Computed values

Formula	Space group	Case	Method	Result
orthorhombic Pt-Ni-Zn compound Pt2NiZn	Pmmm	nonmagnetic calculation	r2SCAN	V/N 14 Å³ per atom
BaF2	P63/mmc	at 8 GPa	LDA	hole eff. mass (directional harmonic avg.) 1.878 m0
orthorhombic Mo-Ni compound Mo3Ni5	Pmm2	-	AM05	DOS within ~0.2 eV of EF 1.172 states/eV per atom
monoclinic Cu2SiSe3	Cc	-	LDA	formation energy from the elements -0.2 eV/atom